Within HSE06, PbGeSn2S3Se [Pm] (remark: doubtful: it includes the strain energy of another functional's geometry) is found to have an energy of mixing ΔE_mix (reference states: Pb2Sn2S3Se and Ge2Sn2S3Se, both in space group Pm) of -6.128 meV/atom.